Calculations on the reaction Si-O + CH3OH → Si-OCH3 + H-O of one molecule with one Si-O bond in amorphous Si2N2O (lowest found in a search over such bonds) with rev-vdW-DF2 on r2SCAN+rVV10 geometries (remark: the same calculation in r2SCAN+rVV10 missed its lab check on reaction energies; a learned potential made the glass; the attacked bond doesn't fully break) yield a reaction energy (from the free gas and the empty glass, negative if favourable) of -0.48 eV.
With DFT-HSE06, we obtain for Mg on Hf's site next to Sc on Hf's site in HfO2 (Pca21) (in its lowest form at each charge) (remark: not checked against measurements) a relaxation volume (charge -1, Fermi level at the valence band top) of 2.3 Å³, a relaxation volume (charge -1, Fermi level at the conduction band bottom) of 0.9 Å³, a slope of the formation energy with tensile biaxial strain in the (001) plane (charge -1, Fermi level at the valence band top) of 43 meV/% and a slope of the formation energy with tensile strain under uniaxial stress along [100] (charge -1, Fermi level at the valence band top) of 84 meV/%.
Calculations on the gas-phase ion-pair formation e⁻ + Mo(C2Me2)(CO)5 → Mo(CO)5⁻ + MeC≡CMe⁺ + e⁻ (C2Me2: 2-butyne) with B2GP-PLYP-D3(BJ)//ωB97X-D3(BJ) (remark: not checked against measurements) yield a thermochemical threshold energy at 0 K of 8.61 eV.
Calculations on SiCl2I2* → SiCl2I* + I* on the Ni/Si-terminated NiSi(010) surface (lattice parameters b < a < c) with harmonic transition-state theory on RPBE//rev-vdW-DF2 yield a log10 of the backward rate constant in s⁻¹ (300 °C, per site at unit coverages) of 0.0 and a log10 of the reaction probability per collision from the gas (300 °C) of -9.2.
With r2SCAN+rVV10//rev-vdW-DF2, we obtain for the reaction CHNC(CH3)NC* → CH3C(N)NC* + CH* on Al/Ru-terminated RuAl(110) (remark: the same calculation in rev-vdW-DF2 missed its lab check; the slab's lower magnetic state isn't used) an activation barrier from the adsorbed reactant of 1.17 eV.
With DFT-r2SCAN, we obtain for wz-CdS (P6_3mc) with 2.78% In substitution on the Cd sublattice, 5.5×10²⁰ cm⁻³ (ordered doping with neutral centers, lattice parameters constrained to undoped r2SCAN+rVV10 values, excluding spin-orbit coupling) (remark: not checked against measurements) a dopant scattering potential for electrons (rms matrix element times cell volume, between states 0.47 Å⁻¹ apart and 0.85 eV from the band edge) of 180 eV Å³.
With DFT-HSE06, we obtain for Si_C-Sc_Si in 4H-carborundum (4H polytype, charge 0, spin 1/2, on the quasi-cubic site of C and the quasi-cubic site of Si, about C3v symmetry, nucleus: Si with 4 C at 1.88 to 1.96 Å, 6.77 Å from the atom with the most spin) (remark: the isotropic part lacks core polarization) a principal ²⁹Si hyperfine value (smallest in size) of -9.57 MHz, a principal ²⁹Si hyperfine value (middle in size) of -9.57 MHz and a principal ²⁹Si hyperfine value (largest in size) of -13.4 MHz.
With rev-vdW-DF2, we obtain for the reaction Ti(CH3)2Cp2* → Ti(CH2)(CH3)Cp2* + H* on Si-terminated C54-TiSi2(111) precovered with 8.8 Cl per nm² (simulation cell of 1.82 nm² in the surface plane) (remark: this method missed its lab check on clean surfaces' barriers; the barrier may be far too high, as the path may not begin at the reactant's lowest pose; the surface itself rearranges; counts from the reactant's rearranged layer; the top may be too high, as its layer is in a higher form than the reactant's; may include a further rebuilding of the surface; only an estimate, as no saddle converged; it binds differently on the clean surface) an energy of the transition state less that on the clean surface, both relative to the gas of 2.44 eV.
Calculations on an In atom (bonded to 5 O at 2.02 to 2.15 Å) in amorphous indium gallium zinc oxide with an atomic ratio of In:Ga:Zn = 10:1:1 (quenched, defect-free, sample ID 7) with r2SCAN with semicore states (remark: such values missed their lab check, which had only other elements; a learned potential made the glass) yield a quadrupole coupling C_Q of ¹¹⁵In of 284 MHz.
Calculations on AlBr on Al-terminated ZrAl3(110) with the ZrAl₃-type (D0₂₃) structure with detailed balance with unit sticking on optB88-vdW//rev-vdW-DF2 (remark: the same calculation in rev-vdW-DF2 missed its lab check on binding energies; some starts fell apart, so it may be short-lived) yield a log10 of the desorption rate constant in s⁻¹ (200 °C) of -2.8, a log10 of the desorption rate constant in s⁻¹ (300 °C) of 0.4 and a log10 of the desorption rate constant in s⁻¹ (400 °C) of 2.6.
With DFT-PBEsol, we obtain for V_Sc-Mg_Sc in bixbyite scandium sesquioxide (in the lowest-lying minimum on its diffusion path) (remark: the pair may not be bound; a rival form or path lies close; not checked against measurements) a lowest principal value of the elastic dipole (positive if it expands the crystal) (charge -4, Fermi level at the valence band top) of 9.8 eV, a middle principal value of the elastic dipole (positive if it expands the crystal) (charge -4, Fermi level at the valence band top) of 10.7 eV and a highest principal value of the elastic dipole (positive if it expands the crystal) (charge -4, Fermi level at the valence band top) of 17.7 eV.
Calculations on the point defect Pt_i in anosovite-type tritantalum pentanitride with DFT-HSE06 yield a distance from the Pt atom to its nearest neighbour, N (charge +4) of 2.05 Å, a distance from the Pt atom to its nearest neighbour, N (charge +2) of 2.10 Å and a distance from the Pt atom to its nearest neighbour, N (charge 0) of 2.09 Å.